RPBE//rev-vdW-DF2 gives OH-covered Si-terminated NiSi2(111) (1.15 nm² cell) (remark: not checked against measurements; the surface itself rearranges) an E_form per adsorbate (mean, 9.5 nm⁻², reference states H2O(g), H2(g)) of -0.67 eV and an E_form per adsorbate (mean, 11.3 nm⁻², reference states H2O(g), H2(g)) of -0.62 eV.

RPBE//rev-vdW-DF2 predicts that NH-covered Si-terminated NbSi2(10-12) (1.53 nm² cell) (remark: not checked against measurements; the surface itself rearranges; lies above a mixture of thinner and denser layers in rev-vdW-DF2) has an E_form per adsorbate (mean, 11.7 nm⁻², reference states NH3(g), H2(g)) of -0.02 eV.

rev-vdW-DF2 gives an adlayer of CHC on Ru(0001) (1.02 nm² cell) an E_form per adsorbate (mean, 1.0 nm⁻², reference states CH4(g), H2(g)) of 1.84 eV, an E_form per adsorbate (mean, 2.9 nm⁻², reference states CH4(g), H2(g)) of 1.91 eV, an E_form per adsorbate (mean, 3.9 nm⁻², reference states CH4(g), H2(g)) of 1.97 eV, an E_form per adsorbate (mean, 4.9 nm⁻², reference states CH4(g), H2(g)) of 2.14 eV, an E_form per adsorbate (mean, 5.9 nm⁻², reference states CH4(g), H2(g)) of 2.24 eV and an E_form per adsorbate (mean, 6.9 nm⁻², reference states CH4(g), H2(g)) of 2.39 eV.

optB88-vdW//rev-vdW-DF2 gives CH3O/NiSi(111), Ni/Si-terminated surface (1.16 nm² cell) (remark: not checked against measurements; may be far too high, as forms that rebuild the surface were set aside) a coverage-dependent average formation energy per adsorbate, θ = 10.4 nm⁻², relative to CH4, H2O and H2 in the gas phase of 0.31 eV.